Calculated properties

r2SCAN run on Pt2Cu5Ni (I4/mmm), (100) plane strained biaxially by +1% (remark: without LO-TO splitting) finished: top optical phonon = 254 cm-1